Computed values

With PBE+U, we obtain for Pd(100)|MgO|NiO|MgO at −0.68% strain a Φ of 3.50 eV, a ΔE$_{ord}$ of 108 meV, a stress in the film of -26.5 N/m and a work of separation per unit area of 0.686 J m⁻².